[r2SCAN+D3(BJ)-ATM] K₂SeS [P6₃mc], (0001) in-plane biaxial strain of +4.5%: total energy per atom referenced to zero strain = 18.20 meV atom⁻¹, average in-plane stress (tensile positive) = 1.943 GPa